Computed values

| Crystal | Symmetry | Case | Method | Remark | Result | measured |
|---|---|---|---|---|---|---|
| Mn₂BiCl | P3m1 | - | DFT-r2SCAN | - | net magnetic moment 0.0 μB per atom | - |
| ordered Zr₀.₅Ti₀.₅O₂ | P2₁/c | - | DFT-r2SCAN | - | formation energy -3.5 eV per atom | ZrTiO4 (Pbcn): formation enthalpy = -2024.1 kJ/mol (298 K) |
| TaSnSe₄ | P3̄m1 | -1.5% isotropic strain within the (0001) plane | PBE+D3(BJ) | - | volume 23 Å³ per atom | - |
| WVN₂ | Pmm2 | - | WC | doubtful: it includes the strain energy of another functional's geometry | formation energy -0.9 eV per atom | - |